Si(100)-(2×1):F with one F per dimer Si atom, one impact of a neutral 25 eV Ar atom, incident along the normal, aimed at a point 0.1 Å from the highest Si atom, on a line that passes 0.59 Å from F 1.5 Å above the top and 0.10 Å from Si at the top, slab at 0 K, at the moment of the greatest force on the projectile by HSE06 on r2SCAN geometries (remark: not checked against measurements; one trajectory, not a mean) → potential energy change ΔE<sub>pot</sub> from the resting slab and far-off projectile 8.52 eV
bare W(100), one impact of a neutral 8 eV He atom, incident along the normal, on a line that passes 0.42 Å from W at the top and 1.76 Å from W 1.5 Å below the top, slab at 0 K, at the moment of the greatest force on the projectile by r²SCAN (remark: not checked against measurements; one trajectory, not a mean) → potential energy change ΔE<sub>pot</sub> from the resting slab and far-off projectile 7.33 eV